First-principles data

| formula | case | functional | remark | log10 of the net rate per site in s⁻¹ at 250 °C, for this reaction in the absence of competing ones | log10 of the net rate per site in s⁻¹ at 400 °C, for this reaction in the absence of competing ones | log10 of the net rate per site in s⁻¹ at 550 °C, for this reaction in the absence of competing ones |
|---|---|---|---|---|---|---|
| amorphous SiO2 with 4.1 OH per nm² | reaction O-H* + MoO2Cl2 → O-MoO2Cl* + HCl at a full inhibitor layer of pinacolborane (bound by HBpin + H* → BC6H12O2* + H2; 2.8 per nm²), 1.45 nm² cell, gas at 10 Pa | transition-state theory on rev-vdW-DF2//r²SCAN+rVV10 | not checked against measurements; one patch of a glass that a learned potential made; the reference layer relaxed to a lower form; the slab has a lower form; with estimated vibrations | -15.5 | -12.1 | -9.9 |
| a-Si₃N₄ with 4.3 NH₂/nm² and 4.3 NH/nm² | reaction [C4H7O2]* + MoCl5 → Cl* + [C4H7O2]MoCl4 at a full inhibitor layer of butanoic acid (bound by nPrCOOH + NH2* → C4H7O2* + NH3; 4.3 per nm²), less one molecule per cell,, lateral cell area 1.16 nm², under 10 Pa of gas | transition-state theory on rev-vdW-DF2//r²SCAN+rVV10 | not checked against measurements; an unconfirmed saddle; its edge-sharing tetrahedra may be unusually reactive; one patch of a glass that a learned potential made; the separated products may be too high; the slab has a lower form; with estimated vibrations | -14.8 | -12.0 | -10.1 |